{"formula": "cubic HfIr2Mg", "sg": "Fm-3m, #225", "case": "species: O2", "xc": "r²SCAN", "energy release (−ΔE) on reactive uptake of O2 [eV per molecule]": 10.16, "gravimetric O2 uptake in the first step [%]": 2.7}
{"formula": "monoclinic Fe7Hf2", "sg": "C2/m, #12", "case": "species: O2", "xc": "r²SCAN", "energy release (−ΔE) on reactive uptake of O2 [eV per molecule]": 10.66, "gravimetric O2 uptake in the first step [%]": 2.6}
{"formula": "TmPdSn", "sg": "P-62m", "case": "species: O2", "xc": "r²SCAN", "energy release (−ΔE) on reactive uptake of O2 [eV per molecule]": 10.80, "gravimetric O2 uptake in the first step [%]": 6.1}
{"formula": "Hf3Ir", "sg": "I-42m", "case": "species: O2", "xc": "r²SCAN", "energy release (−ΔE) on reactive uptake of O2 [eV per molecule]": 11.98, "gravimetric O2 uptake in the first step [%]": 0.4}
{"formula": "B2 AlIr", "case": "species: O2", "xc": "r²SCAN", "energy release (−ΔE) on reactive uptake of O2 [eV per molecule]": 8.26, "gravimetric O2 uptake in the first step [%]": 10.9}
{"formula": "tetragonal GeVZr", "sg": "I4/mmm, #139", "case": "species: O2", "xc": "r²SCAN", "energy release (−ΔE) on reactive uptake of O2 [eV per molecule]": 9.88, "gravimetric O2 uptake in the first step [%]": 9.5}
{"formula": "monoclinic As2SSc6", "sg": "C2/m, #12", "case": "species: O2", "xc": "r²SCAN", "energy release (−ΔE) on reactive uptake of O2 [eV per molecule]": 12.86, "gravimetric O2 uptake in the first step [%]": 1.8}
{"formula": "hexagonal NTa2", "sg": "P-31m, #162", "case": "species: O2", "xc": "r²SCAN", "energy release (−ΔE) on reactive uptake of O2 [eV per molecule]": 8.34, "gravimetric O2 uptake in the first step [%]": 10.6}
{"formula": "cubic Ga3HoRu", "sg": "Pm-3m, #221", "case": "species: O2", "xc": "r²SCAN+rVV10", "energy release (−ΔE) on reactive uptake of O2 [eV per molecule]": 11.41, "gravimetric O2 uptake in the first step [%]": 1.7}
{"formula": "tetragonal Al4Mo2Zr", "sg": "I4/mmm, #139", "case": "species: O2", "xc": "r²SCAN", "energy release (−ΔE) on reactive uptake of O2 [eV per molecule]": 10.44, "gravimetric O2 uptake in the first step [%]": 8.2}
{"formula": "orthorhombic B2TiW", "sg": "Amm2, #38", "case": "species: O2", "xc": "r²SCAN", "energy release (−ΔE) on reactive uptake of O2 [eV per molecule]": 8.26, "gravimetric O2 uptake in the first step [%]": 2.8}
{"formula": "orthorhombic BMoTc2", "sg": "Cmcm, #63", "case": "species: O2", "xc": "r²SCAN", "energy release (−ΔE) on reactive uptake of O2 [eV per molecule]": 6.78, "gravimetric O2 uptake in the first step [%]": 7.9}
{"formula": "hexagonal CuScSi", "sg": "P-62m, #189", "case": "species: O2", "xc": "r²SCAN", "energy release (−ΔE) on reactive uptake of O2 [eV per molecule]": 11.29, "gravimetric O2 uptake in the first step [%]": 4.4}
{"formula": "cubic AlNSc3", "sg": "Pm-3m, #221", "case": "species: O2", "xc": "r²SCAN", "energy release (−ΔE) on reactive uptake of O2 [eV per molecule]": 12.27, "gravimetric O2 uptake in the first step [%]": 18.2}
{"formula": "B2 HfRu", "sg": "Pm-3m, #221", "case": "species: O2", "xc": "r²SCAN", "energy release (−ΔE) on reactive uptake of O2 [eV per molecule]": 9.68, "gravimetric O2 uptake in the first step [%]": 11.4}